Q: What does r2SCAN+rVV10 give for a surface Mo atom (bonded to 2 O and 10 Mo, and to Ru of the adsorbate; 1.1 Å below the adsorbate-free surface's top heavy atom) beside intact adsorbed (benzene)(1,3-cyclohexadiene)ruthenium on Mo(110), with half a layer of O in threefold hollows (2×1) (coverage 0.89 per nm²) (remark: partly dissociated, with a bond stretched by over 18%; at best metastable, as a reacted form is lower)?
A: The distance from Mo to its nearest bonded O neighbour is 2.03 Å, the length of the longest molybdenum–oxygen bond is 2.10 Å, the lower end of the Mo–Mo bond-length range is 2.57 Å, the d_max(Mo–Mo) is 3.14 Å and the length of the Mo-Ru bond to the adsorbed species is 2.72 Å.